Task: estimate the DFT-PBEsol result for Ca₂CuFeO₃Se (100) (space group P4/nmm) (9.5 Å thick film).
Answer: average nearest-neighbor distance 2.107 Å, film thickness t from the outermost nuclear positions 8.303 Å and shortest interatomic contact 1.841 Å

Task: estimate the DFT-r2SCAN result for the (101) surface of Hf4GeSi (space group P4/mcc) (10.2 Å film).
Answer: average nearest-neighbor distance 2.727 Å, film thickness t from the outermost nuclear positions 8.667 Å and shortest interatomic contact 2.618 Å

Q: What does DFT-r2SCAN give for RuNbO₄ (110) (space group I4₁md) (9.6 Å thick film)?
A: The average nearest-neighbor distance is 1.915 Å, the film thickness t from the outermost nuclear positions is 9.324 Å and the shortest interatomic contact is 1.838 Å.

Q: What does DFT-r2SCAN give for La₄As₂TeS (110) (space group Imma) (12.2 Å thick film)?
A: The average nearest-neighbor distance is 2.983 Å, the film thickness t from the outermost nuclear positions is 10.01 Å and the shortest interatomic contact is 2.848 Å.

Task: estimate the r2SCAN+D3(BJ) result for a sheet of TaW2S3Se3 (space group Cm) (3 layers).
Answer: average nearest-neighbor distance 2.454 Å, separation of the outermost nuclei along the surface normal 15.68 Å and avg. interlayer spacing 6.226 Å

Q: What does DFT-r2SCAN give for SrNiSi (001) (space group P2₁3) (9.4 Å thick film)?
A: The average nearest-neighbor distance is 2.439 Å, the film thickness t from the outermost nuclear positions is 8.035 Å and the shortest interatomic contact is 2.171 Å.

Q: What does HSE06+D3 give for a sheet of Te2O3F2 (space group P-1) (1 layer)?
A: The average nearest-neighbor distance is 1.892 Å, the separation of the outermost nuclei along the surface normal is 6.000 Å, the unit-cell edge length a is 5.168 Å and the unit cell dimension b is 6.279 Å.

Q: What does HSE06+D3 give for a sheet of MoSSe (space group Pmmn) (1 layer)?
A: The average nearest-neighbor distance is 2.422 Å, the separation of the outermost nuclei along the surface normal is 3.344 Å, the unit-cell edge length a is 3.201 Å and the unit cell dimension b is 5.535 Å.

Q: What does DFT-r2SCAN give for the (110) surface of PtAg2Cu3 (space group Pmmm) (8.8 Å film)?
A: The average nearest-neighbor distance is 2.570 Å, the film thickness t from the outermost nuclear positions is 6.981 Å and the shortest interatomic contact is 2.482 Å.

Q: What does DFT-PBEsol give for a (10-10) thin film of MoVC₂ (around 10 angstroms thick, outermost carbon swapped out for boron)?
A: The average nearest-neighbor distance is 2.059 Å, the separation of the outermost nuclei along the surface normal is 8.936 Å and the nearest-neighbour distance from a substitution site to the rest of the slab is 2.111 Å.

Q: What does DFT-r2SCAN give for SrLa₅In₄ (110) (space group P4/mmm) (5.5 Å thick film)?
A: The average nearest-neighbor distance is 3.400 Å, the film thickness t from the outermost nuclear positions is 3.362 Å and the shortest interatomic contact is 3.303 Å.

Q: What does DFT-r2SCAN give for Ti₂CO (110) (space group I4₁/amd) (9.0 Å thick film)?
A: The average nearest-neighbor distance is 2.033 Å, the film thickness t from the outermost nuclear positions is 7.589 Å and the shortest interatomic contact is 1.978 Å.

Q: What does DFT-r2SCAN give for Ti₂WRu (110) (space group P4/mmm) (8.7 Å thick film)?
A: The average nearest-neighbor distance is 2.622 Å, the film thickness t from the outermost nuclear positions is 6.475 Å and the shortest interatomic contact is 2.590 Å.

Q: What does DFT-r2SCAN give for ScIn₃GaN₅ (100) (space group Imm2) (3.4 Å thick film)?
A: The average nearest-neighbor distance is 1.983 Å, the film thickness t from the outermost nuclear positions is 5.105 Å and the shortest interatomic contact is 1.830 Å.

Q: What does DFT-PBEsol give for a (001) thin film of RbNaMgO₂ (roughly 9 angstroms thick, using the ordered phase's crystallographic axes, outermost rubidium atoms replaced by cesium)?
A: The average nearest-neighbor distance is 2.183 Å, the separation of the outermost nuclei along the surface normal is 8.608 Å and the nearest-neighbour distance from a substitution site to the rest of the slab is 2.959 Å.

Q: What does DFT-r2SCAN give for a sheet of Sc2SbAsSTe5?
A: The average nearest-neighbor distance is 2.698 Å, the separation of the outermost nuclei along the surface normal is 7.098 Å, the unit-cell edge length a is 4.030 Å, the unit cell dimension b is 7.303 Å, the average nearest-neighbor distance around Sb (CN = 6) is 3.083 Å and the average nearest-neighbor distance around As (CN = 6) is 3.045 Å.